DFT results

| Compound | Space group | System | Functional | Remark | Result |
|---|---|---|---|---|---|
| Sc4AgZn intermetallic | P4/mmm | (110) surface plane, slab thickness = 9.2 Å | r2SCAN meta-GGA | - | E_vac − E_F 3.23 eV |
| Au8Sb | I4/mmm | (110) surface, 12.6 Å film | MS0 | doubtful: it includes the strain energy of another functional's geometry | surface energy per unit area 1.07 J/m^2 |
| AgZn4 intermetallic | C2/m | - | DFT-LDA | - | electronic DOS in a window of about ±0.2 eV centered on the Fermi energy 0.275 states/eV per atom |
| GeO2 (germanium dioxide) | - | thin film exposing the (001) face, approx. thickness 10 Å, S instead of the outermost O | HSE06 hybrid DFT | - | computed E_g 0.84 eV |
| TlIO4 (thallium periodate) | I41/a | (100) surface plane, slab thickness = 8.8 Å | r2SCAN meta-GGA | - | surface energy per unit area 0.23 J/m^2 |
| PdCu4 intermetallic | C2/m | Au_Pd defect, 1 in every 6 substituted | r2SCAN+rVV10 | - | substitutional energy 0.27 eV |
| BaLaNO | R3m | Ba_La× defect, relative to the pure elements, supercell of 28 atoms | SevenNet-0 (machine-learned potential) | - | E_f 2.25 eV |
| Mg3In2Sn3 intermetallic | P-1 | Bi_Sn defect (next to 4 In, 6 Mg and 2 Sn), 1 in every 12 substituted | AM05 | doubtful: it includes the strain energy of another functional's geometry | substitutional energy 0.10 eV |
| titanium vanadium carbide (TiVC) | I-4m2 | - | r2SCAN meta-GGA | - | electronic DOS in a window of about ±0.4 eV centered on the Fermi energy 0.576 states/eV per atom |
| Al2SiSe | I-42d | - | HSE12 | - | computed E_g 1.99 eV |
| Ca2Pd4ZnGe3 | P-4m2 | Ag substituting for Pd (site 1 of 3), 1 in 16 | rev-vdW-DF2 | - | electronic DOS in a window of about ±0.4 eV centered on the Fermi energy 0.502 states/eV per atom |
| L1₂-ordered Pt3Ag | - | Li_Pt defect, 1 in every 24 substituted | r2SCAN+D3(BJ)+SOC | - | electronic DOS in a window of about ±0.4 eV centered on the Fermi energy 0.843 states/eV per atom |
| Mg3La4Y intermetallic | P4/mmm | (110) surface plane, slab thickness = 13.6 Å | GGA-PBEsol | - | E_vac − E_F 3.13 eV |
| ZrBrCl | - | two-dimensional structure | optB86b-vdW | doubtful | VBM depth below vacuum 4.19 eV |
| RuCo2Al intermetallic | - | thin film exposing the (110) face, around 8 Å in thickness | PBEsol+DMFT | - | largest long-lived d-shell local moment in the paramagnetic state 1.013 μB; largest instantaneous d-shell magnetic moment 1.620 μB; mass enhancement m*/m 2.606 |
| PtNiCu2 intermetallic | I4/mmm | Fe_Ni defect, 1 in every 8 substituted | r2SCAN+rVV10 | doubtful | electronic DOS in a window of about ±0.4 eV centered on the Fermi energy 0.970 states/eV per atom; spin polarization around the Fermi energy -20.08 %; net spin magnetic moment per cell 5.381 μB; maximum local spin moment 3.409 μB |
| Ba3Zn4Ga2 intermetallic | C2/m | Ge_Ga defect, 25% Ge doping | GGA-PBEsol | - | electronic DOS in a window of about ±0.4 eV centered on the Fermi energy 0.822 states/eV per atom |
| Co | Fm-3m | (111) surface, 18.0 Å film | DFT-LDA | - | magnetic moment per atom 1.59 μB/atom |
| barium lanthanum iron oxide (Ba2LaFeO6) | Fm-3m | - | GGA-PBEsol | not the ground state | arithmetic mean of the Voigt and Reuss shear moduli 53.93 GPa; modulus of elasticity (Hill average) 143.1 GPa; second-order elastic constant C11 260.5 GPa; second-order elastic constant C12 76.39 GPa; second-order elastic constant C44 37.13 GPa; maximum local spin moment 2.377 μB |
| Sn3PtS5Te3 | Cm | Vac_S× defect (site 5 of 5), supercell size: 24 atoms | r2SCAN+D3(BJ) | - | electronic DOS in a window of about ±0.4 eV centered on the Fermi energy 0.213 states/eV per atom |
| MnCu2Zn6 intermetallic | C2/m | (010) surface plane, slab thickness = 7.6 Å | r2SCAN meta-GGA | not the ground state | E_vac − E_F 4.28 eV |
| Ti3Co2Cu intermetallic | P-3m1 | (10-10) surface plane, slab thickness = 10.9 Å | GGA-PBEsol | - | electronic DOS in a window of about ±0.2 eV centered on the Fermi energy 1.152 states/eV per atom; maximum local spin moment 0.000 μB |
| GaAl4P2As3 | Imm2 | - | GGA-PBEsol | - | lowest zone-centre optic mode frequency (negative when imaginary) 68.53 1/cm; average high-frequency dielectric constant 9.644; n_∞ (orientational average) 3.106 |
| hafnium aluminum silicide (Hf2AlSi2) | Immm | - | r2SCAN+SOC | - | electronic DOS in a window of about ±0.4 eV centered on the Fermi energy 0.395 states/eV per atom |
| KTlCl2 | R3m | Rb substituting for K, 1 in 7 | GGA-PBEsol | - | computed largest gap near E_F 3.714 eV; computed occupied-unoccupied gap 3.714 eV |
| BaPtPdAl2 intermetallic | Cmme | (110) surface plane, slab thickness = 4.5 Å | GGA-PBEsol | - | E_vac − E_F 2.48 eV |
| zirconium molybdenum nitride (ZrMoN) | P4/nmm | (100) surface plane, slab thickness = 4.8 Å | r2SCAN+SOC | - | surface energy per unit area 3.12 J/m^2 |
| AgCuSbS4 | Imma | Sb_Cu× defect, relative to the pure elements, supercell of 28 atoms | MACE-MPA-0 (machine-learned potential) | doubtful | E_f 0.09 eV |
| CaGe2O5 | P-1 | Mg_Ca defect, 1 in every 4 substituted | GGA-PBEsol | - | substitutional energy 1.61 eV |
| Ba3In5 intermetallic | P63/mmc | In_Ba× defect (18-fold site), supercell size: 32 atoms | r2SCAN meta-GGA | - | mean outward displacement of first-shell atoms from the defect site 0.016 angstrom; largest host-atom relaxation distance 0.181 angstrom |
| Mg3Sn2ZnO6 | Pm | Pb substituting for Sn (site 1 of 2), 1 in 4 | PET-OMAD-S+D3(BJ) (machine-learned potential) | - | substitutional energy 0.32 eV |
| Hg3Se2Te | Cc | (010) surface, 6.7 Å film | GGA-PBEsol | - | electron affinity χ 4.40 eV |